Computed values

r²SCAN run on IrNiCu₂O₆ [P1, #1], recoil-free γ-ray resonance absorption by iridium-193 finished: isomer shift at Ir nuclei with respect to a metallic Ir absorber = 0.20 mm/s
r²SCAN run on Ir₃Y₂Ge [P6₃/mmc, #194], recoil-free γ-ray resonance absorption by iridium-193 finished: isomer shift at Ir nuclei with respect to a metallic Ir absorber = 0.40 mm/s
r²SCAN run on Mg2NbIr [F-43m], 193Ir Mössbauer spectrum finished: isomer shift at Ir nuclei with respect to a metallic Ir absorber = 1.27 mm/s, Ir quadrupole splitting = 0.00 mm/s
r²SCAN run on IrNi₃Ca₂Sb₄ [P4̄m2, #115], recoil-free γ-ray resonance absorption by iridium-193 finished: isomer shift at Ir nuclei with respect to a metallic Ir absorber = -0.64 mm/s
r2SCAN+rVV10 run on IrTaTe₄ [Cm, #8], recoil-free γ-ray resonance absorption by iridium-193 finished: isomer shift at Ir nuclei with respect to a metallic Ir absorber = -0.71 mm/s
r²SCAN run on IrCo₂Fe₃ [Cmmm, #65], recoil-free γ-ray resonance absorption by iridium-193 finished: isomer shift at Ir nuclei with respect to a metallic Ir absorber = 0.51 mm/s
r²SCAN run on CoIr4Ga3 [I4/mmm], 193Ir Mössbauer spectrum finished: isomer shift at Ir nuclei with respect to a metallic Ir absorber = -1.05 mm/s
r²SCAN run on PtIrNb₆ [Pm3̄, #200], recoil-free γ-ray resonance absorption by iridium-193 finished: isomer shift at Ir nuclei with respect to a metallic Ir absorber = 1.67 mm/s, Ir quadrupole splitting = 0.00 mm/s
r²SCAN run on Ti5IrZn4 [P4/mmm], 193Ir Mössbauer spectrum finished: isomer shift at Ir nuclei with respect to a metallic Ir absorber = 1.67 mm/s
r²SCAN run on Ca8IrPd2 [C2/m], 193Ir Mössbauer spectrum finished: isomer shift at Ir nuclei with respect to a metallic Ir absorber = 1.94 mm/s
r²SCAN run on IrRu₂La₆ [C2/m, #12], recoil-free γ-ray resonance absorption by iridium-193 finished: isomer shift at Ir nuclei with respect to a metallic Ir absorber = 2.81 mm/s
r²SCAN run on PdIrSc₂ [Fm3̄m, #225], recoil-free γ-ray resonance absorption by iridium-193 finished: isomer shift at Ir nuclei with respect to a metallic Ir absorber = 2.00 mm/s, Ir quadrupole splitting = 0.00 mm/s
r²SCAN run on IrVHf [Imma, #74], recoil-free γ-ray resonance absorption by iridium-193 finished: isomer shift at Ir nuclei with respect to a metallic Ir absorber = 1.68 mm/s
r²SCAN run on Sn₄PtIrCa₂ [Amm2, #38], recoil-free γ-ray resonance absorption by iridium-193 finished: isomer shift at Ir nuclei with respect to a metallic Ir absorber = -0.38 mm/s
r²SCAN run on IrCoCrW [Pmmm, #47], recoil-free γ-ray resonance absorption by iridium-193 finished: isomer shift at Ir nuclei with respect to a metallic Ir absorber = 1.60 mm/s
r²SCAN run on HfNiIr [P63/mmc], 193Ir Mössbauer spectrum finished: isomer shift at Ir nuclei with respect to a metallic Ir absorber = 0.98 mm/s